DFT (PBEsol) predicts that intermetallic SrNiZnGa in R3m, #160 has a density of states within about 0.2 eV of the Fermi energy of 0.560 states/eV per atom, a Fermi velocity averaged over the Fermi surface of 4.397 10⁵ m/s, a polycrystalline shear modulus in the Voigt-Reuss-Hill approximation of 25.39 GPa, a VRH Young's modulus of 66.70 GPa, an elastic stiffness constant C11 of 136.0 GPa and an elastic stiffness constant C12 of 56.46 GPa.
DFT (r2SCAN) gives palladium nickel silicide (PdNiSi) in P4_2/mmc, #131 a density of states within about 0.2 eV of the Fermi energy of 0.415 states/eV per atom, an unscreened plasma energy averaged over polarisation directions of 6.362 eV, an in-plane Drude plasma frequency of 5.524 eV, a c-axis Drude plasma frequency of 7.772 eV, a direction-averaged ρλ of 10.46 10⁻¹⁶ Ω m² and a basal-plane resistivity scaling figure of merit (ρ0λ) of 14.73 10⁻¹⁶ Ω m².
DFT-LDA predicts that ScZn2 in P6/mmm (-1% biaxial strain in the (0001) plane) has a density of states within about 0.2 eV of the Fermi energy of 0.714 states/eV per atom, a Fermi velocity averaged over the Fermi surface of 4.566 10⁵ m/s, an E_strain of 2.261 meV atom⁻¹ and an average in-plane stress (tensile positive) of -2.584 GPa.
DFT (r2SCAN) predicts that InGeSb in P63mc (on the lattice of InSnSb) has a density of states within about 0.2 eV of the Fermi energy of 0.340 states/eV per atom.
r2SCAN+rVV10 predicts that intermetallic BaCu2 in Fd-3m, #227 (in the unit cell of BaPd2) has a density of states within about 0.2 eV of the Fermi energy of 0.337 states/eV per atom.
vdW-DF3-opt2 predicts that intermetallic Mg4IrCu in I422, #97 (at 2.5 GPa) has a density of states within about 0.2 eV of the Fermi energy of 0.230 states/eV per atom.
DFT-LDA predicts that Ti2Co in I4/mcm has a density of states within about 0.2 eV of the Fermi energy of 1.392 states/eV per atom.
DFT (r2SCAN) gives BaAgGa3 in I4mm a density of states within about 0.2 eV of the Fermi energy of 0.399 states/eV per atom, an unscreened plasma energy averaged over polarisation directions of 5.536 eV, an in-plane Drude plasma frequency of 6.007 eV, a direction-averaged ρλ of 13.33 10⁻¹⁶ Ω m², a basal-plane resistivity scaling figure of merit (ρ0λ) of 11.16 10⁻¹⁶ Ω m² and a c-axis resistivity–mean free path product of 21.81 10⁻¹⁶ Ω m².